ordered W0.25Mo0.75Se0.25S1.25Te0.5 (#6)
functional: optB88-vdW
mixing energy relative to WMo3Se6Te2 and WMo3S6Te2 in the Pm structure: -8.090 meV atom⁻¹